r2SCAN on r2SCAN+rVV10 geometries predicts that a C atom (in a molecule with no bond to the surface; bonded to 3 H and C) of intact adsorbed (1,3-cyclohexadiene)(methylcyclopentadienyl)iridium on SiO2(101) (α-cristobalite, single SiOH: 4.9 nm⁻²) (areal coverage of 0.61 per square nanometer) has a ground-state partial charge on C from Bader analysis of 0.02 e, a QTAIM charge of C in the presence of the core hole, including the hole's charge of -1.12 e and an adsorbate's uptake of Bader electrons in response to core ionisation (overstates the charge transfer) of 0.04.